DFT results

Compound & Functional & Remark & Distance from the Pd atom to its nearest neighbour, Se (charge -1) [Å] & Bader charge of the Pd atom (charge -1) [e] & Distance from the Pd atom to its nearest neighbour, Se (charge -2) [Å] & Bader charge of the Pd atom (charge -2) [e] \\
\hline
Pd on Pt's site beside a vacancy of Se in free-standing monolayer 1T-PtSe2 & HSE06 & such sites, shapes and spins missed their lab check & 2.46 & 0.23 & 2.44 & 0.18 \\